Simulation summary

* rhombohedral Rb3K2CuAsP (space group #166), R-3m chemical order, 0% hetero-pairs: HSE ΔE relative to the R3m configuration 0.766 meV/atom
* Bi2YS4Cl (space group C2/m): GGA-PBEsol calculated E_g^dir 1.815 eV
* cubic CrCo3Te4 (space group #215): PBEsol+DMFT largest lasting magnetic moment of any d shell in the paramagnetic regime 1.436 μB, max. d-shell μ_inst 2.514 μB, m*/m_band 2.053
* Ba2CaSeO6 (space group Fm-3m): GGA-PBEsol (remark: doubtful) directional harmonic mean hole mass ⟨1/m_h*⟩⁻¹ 1.620 m0
* trigonal WTiSi2C4 (space group #156), P3m1 chemical order, 20% hetero-pairs: LDA (remark: doubtful: the average over energy may be far from the value at the Fermi level itself, and can even change the other way) electronic DOS in a window of about ±0.4 eV centered on the Fermi energy 0.286 states/eV per atom
* tetragonal Mn2Cu9Sb (space group #123), pressure: 3 GPa: OFR2 volume per atom 12.5 Å³/atom
* orthorhombic MoOs3 (space group #59), (100) biaxial strain, ε_∥ = +1.5%, ε_⊥ = 0: r²SCAN average nearest-neighbor distance 2.710 Å, d_min(Mo–first shell) 2.713 Å, first-shell Mo bond distance (max.) 2.817 Å
* rhombohedral RbYCl2Br2 (space group #160): GGA-PBEsol heat of formation -2.06 eV atom⁻¹
* monoclinic Mg2GeSiO6 (space group #9), [001] axis strained uniaxially by -1.2%: r²SCAN calculated band gap 4.14 eV
* cubic PdPt3In4 (space group #229), +1.5% strain along the [110] axis, no transverse cell relaxation: CHGNet 0.3.0 (machine-learned potential) E(ε) − E(0) 1.777 meV/atom, uniaxial stress (tension positive) 1.945 GPa
* orthorhombic CdIrSn2 (space group #63): r²SCAN density 10.73 g/cm³, average nearest-neighbor distance 2.769 Å, a 4.106 Å, b-axis lattice constant 9.938 Å, c lattice constant 8.221 Å, mean distance between the cadmium site and the 13 closest atoms 3.231 Å
* tetragonal Ba2MgSe2F2 (space group #115): r²SCAN incompressibility 49 GPa
* monoclinic ScBr2I (space group #12), ε_biax = -2.4% in the (001) plane: HSE06+D3 calculated E_g^dir 3.740 eV, directional harmonic mean hole mass ⟨1/m_h*⟩⁻¹ 0.761 m0, E(ε) − E(0) 6.094 meV/atom, direction-averaged in-plane stress σ_ip (positive for tension) -1.165 GPa
* monoclinic Cs2SiS3 (space group #12), [100] axis strained uniaxially by +1%: HSE first-shell S bond distance (max.) 2.198 Å, mean ε_trans -0.219 %
* tetragonal Cu5Pt3 (space group #123): EAM (force field) lowest ω_opt(Γ) (< 0 if imaginary) 62.24 cm⁻¹
* tetragonal VAu6Zn (space group #123): MACE-MPA-0 (machine-learned potential) volume per atom 17.3 Å³/atom
* rhombohedral Sr2PdAl (space group #160): HSE volume per atom 34.9 Å³/atom
* tetragonal MnFe2MgN (space group #123): GGA-PBEsol magnetic moment per atom 0.81 μB/atom
* GdTaO4 (space group I41/a): HSE (remark: doubtful: it includes the strain energy of another functional's geometry) heat of formation -3.32 eV atom⁻¹
* Pb3SSe2 (space group P-3m1), +0.75% biaxial strain in the (0001) plane: r²SCAN calculated band gap 0.61 eV
* triclinic Sc2InGa2N5 (space group #2): N12 calculated E_g^dir 1.978 eV
* rhombohedral Mg2PbHg4Te7 (space group #160): r²SCAN (remark: doubtful: the gap is so narrow that the bands may be inverted) conduction-band effective mass 0.06 m0
* trigonal Cd5ZnSSe5 (space group #156), ε_biax = -3% in the (0001) plane: GGA-PBEsol directional harmonic mean hole mass ⟨1/m_h*⟩⁻¹ 0.158 m0, direction-averaged in-plane stress σ_ip (positive for tension) -2.676 GPa
* trigonal Ni2Pd4Cu3In3 (space group #156), pressure: 9 GPa: PET-OMat-S (machine-learned potential) volume per atom 14.2 Å³/atom
* CeRhIn (space group P-62m), +1.5% biaxial strain in the (0001) plane: LDA electronic DOS in a window of about ±0.2 eV centered on the Fermi energy 1.819 states/eV per atom
* rhombohedral Sc4RuCu2Zn (space group #166): MACE-MPA-0 (machine-learned potential) (remark: without LO-TO splitting) ω_max(Γ) 216 cm⁻¹
* rhombohedral PtGa2SnO6 (space group #146): MACE-MPA-0 (machine-learned potential) volume per atom 11.6 Å³/atom
* rhombohedral ScIr2Ga4 (space group #166): optPBE-vdW calculated band gap 0.00 eV
* orthorhombic FeCo5 (space group #65): PBEsol+SOC electronic DOS in a window of about ±0.2 eV centered on the Fermi energy 1.007 states/eV per atom, highest spin magnetic moment among all atomic sites 2.622 μB, largest magnitude of the atomic orbital moment μ_L 0.083 μB
* MgMnIn4Se8 (space group R3m): HSE (remark: not the ground state) highest spin magnetic moment among all atomic sites 4.523 μB
* tetragonal Mo6InSi (space group #123): GGA-PBEsol electronic DOS in a window of about ±0.2 eV centered on the Fermi energy 0.867 states/eV per atom, Hill shear modulus 60.37 GPa, E_Hill 166.9 GPa, single-crystal elastic constant C11 311.9 GPa, single-crystal elastic constant C12 189.9 GPa, single-crystal elastic constant C13 205.6 GPa
* triclinic In2GaBNP3 (space group #1): r²SCAN directional harmonic mean hole mass ⟨1/m_h*⟩⁻¹ 0.182 m0